Calculated properties

[HSE06 on r²SCAN geometries] amorphous InGaZnO4 of low density (5.24 g/cm³), In atom (bonded to 6 O; 2.87 Å from the defect) at interstitial H (charge +1; as a hydroxyl; nearest metals Ga at 2.5 Å, Zn at 2.7 Å, In at 2.9 Å, Ga at 3.0 Å and In at 3.0 Å) (remark: such values missed their lab check, which had only other elements; a learned potential made the glass): C_Q (e²qQ/h) of ¹¹⁵In = -219 MHz